Simulation summary

Crystal	Case	Theory	Remark	Result
reaction Ni(CH3CH(CH2)NCHCHNCH(CH3)CH3)(iPr-dad)* → Ni(iPr-dad)* + CH3CH(CH2)NCHCHNCH(CH3)CH3* on Ni-terminated δ-Ni2Si(100) (axes b < a < c)	iPr-dad: 1,4-diisopropyl-1,4-diazabutadiene	rev-vdW-DF2	this method puts whole depositions too far uphill	reaction energy at infinite separation of the adsorbed species -0.70 eV
decomposition step of surface-bound cyclic C(CH2CH3)CH2CH2CH2CH2 to cyclic C(CH2CH3)CH2CH2CH2CH plus adsorbed H on Rh(111)	-	r2SCAN+rVV10//rev-vdW-DF2	not checked against measurements; the slab's lower magnetic state isn't used	reaction energy at infinite separation of the adsorbed species -0.66 eV
OH-terminated amorphous Al2O3 (7.2 OH nm⁻²)	reaction Mo(CO)6 → Mo(CO)5* + CO at a full inhibitor layer of trichloro(propyl)silane (bound by Si(nPr)Cl3 + H* → SiC3H7Cl2* + HCl; 2.7 per nm²), less one molecule per cell,, A = 1.11 nm² per cell	optB88-vdW//r2SCAN+rVV10	not checked against measurements; one patch of a glass that a learned potential made; the separated products may be too high; the slab has a lower form	overall reaction energy, separated reactants to separated products 0.27 eV
*SiClOCH(CH3)2 → *CH3CH(CH3)O + *SiCl on the Si-terminated (111) facet of C54-TiSi2	-	optB88-vdW//rev-vdW-DF2	not checked against measurements	reaction energy at infinite separation of the adsorbed species 0.33 eV
the reaction cyclo[C(CH3)(SiH3)CHCHCHCH]* → cyclo[C(CH3)(SiH2)CHCHCHCH]* + H* on Si-terminated PtSi(011) (axes b < a < c)	-	optB88-vdW//rev-vdW-DF2	not checked against measurements	reaction energy at infinite separation of the adsorbed species -1.17 eV
B-doped silica glass with B/Si = 4/15 (simulated as Si30B8O72)	reaction B-O + NH3 → B-NH2 + H-O of one molecule with one B-O bond, at one 1.36 Å bond of the attacked BO3 unit, selected for low transition-state energy, the leaving O bridging 1 B and 1 Si at an angle of 141°	PBE0-D3(BJ) on r2SCAN+rVV10 geometries	the same calculation in r2SCAN+rVV10 missed its lab check on reaction energies; the glass is a bond-switching model	E(product) − E(empty glass) − E(free molecule) -0.30 eV
the reaction CH3C(O)CHC(CH2)O* + O* → CH2C(O)CHC(CH2)O* + OH* on Ru(0001)	-	rev-vdW-DF2	not checked against measurements	reaction energy at infinite separation of the adsorbed species 0.13 eV
bond-breaking step that turns adsorbed CHNH2 into adsorbed CNH2 plus hydrogen adatom on Co/Si-terminated CoSi(100)	-	optB88-vdW//rev-vdW-DF2	not checked against measurements	reaction energy at infinite separation of the adsorbed species 0.65 eV
clean silicon (001) 2×1 surface under an equibiaxial in-plane strain of −3.0%	reaction 2 P (top layer) → P2(g) + a dimer vacancy (desorption of a group V dimer) at the two atoms of one dimer (bare P and bare P), A = 2.22 nm² per surface cell	r2SCAN+rVV10	not checked against measurements	energy of reaction to the separated products 4.48 eV
the reaction Al(N(CH3)2)3I* → Al(N(CH3)2)2I* + N(CH3)2* on Al-terminated Al3Ta(110)	-	RPBE//rev-vdW-DF2	this method puts whole depositions too far uphill	reaction energy at infinite separation of the adsorbed species -1.31 eV
the reaction AlH3Cl* + Cu* → AlH2Cl* + CuH* on Cu(111)	-	RPBE//rev-vdW-DF2	this method puts whole depositions too far uphill	reaction energy at infinite separation of the adsorbed species 0.20 eV
OH-terminated amorphous HfO2 (6.7 OH nm⁻²)	reaction Ru(cymene)(chd) → Ru(cymene)* + chd (Ru(cymene)(chd) = (1,3-cyclohexadiene)(p-cymene)ruthenium), A = 1.19 nm² per cell	HSE06-D3(BJ)//r2SCAN+rVV10	not checked against measurements; one patch of a glass that a learned potential made	energy change of reaction from isolated reactants to adsorbed products 1.17 eV; overall reaction energy, separated reactants to separated products 1.76 eV; reaction energy between isolated reactants and isolated products, surface annealed 1.37 eV; desorption energy E_des of the gas-phase product 0.58 eV
dissociation of adsorbed O2 into 2 O adatoms on Si-terminated tetragonal MoSi2(112) at an initial O coverage of 12.1 nm⁻²	in-plane cell area 1.24 nm²	optB88-vdW//rev-vdW-DF2	not checked against measurements; the surface itself rearranges; it may split as it lands; the layer rearranges into a higher form than its reference, and a lower one may exist; the layer has a lower arrangement that the search missed; may include a further rebuilding of the surface	reaction energy at infinite separation of the adsorbed species -3.04 eV
disordered RuO2 layer on Ru(0001), with 3.8 OH per nm² (a model of ruthenium's native oxide)	reaction Hf(NMe2)4 → C8H23HfN4* + H* (by C-H scission; Hf(NMe2)4 = tetrakis(dimethylamido)hafnium), A = 1.57 nm² per cell	RPBE//r2SCAN+rVV10	not checked against measurements; its electronic state is in doubt; one patch of a glass that a learned potential made; other bonds change too	reaction energy with the products still adsorbed and the surface annealed, referenced to the separated reactants 0.45 eV
reaction Mo(EtCp)* → Mo* + (EtCp)* on Mo(110)	-	optB88-vdW//rev-vdW-DF2	this method puts whole depositions too far uphill	reaction energy at infinite separation of the adsorbed species -0.08 eV
dissociation of Al(CH3CH(CH2)CH3)2Br* into Al(CH3CH(CH2)CH3)Br* and CH3CH(CH2)CH3* on Al-terminated γ-TiAl(110)	-	r2SCAN+rVV10//rev-vdW-DF2	this method puts whole depositions too far uphill; the slab's lower magnetic state isn't used	reaction energy at infinite separation of the adsorbed species -0.04 eV